DFT results

r²SCAN+rVV10 gives the reaction AlCl3(g) → AlCl2* + Cl* (dissociative adsorption) at the two atoms of one dimer (bare Ge and bare Ge) on otherwise H-terminated Ge(001)-(2×1) (2.56 nm² cell) a r(Al-Ge), bond formed, in the product geometry of 2.43 Å and a r(Cl-Ge), bond formed, in the product geometry of 2.20 Å.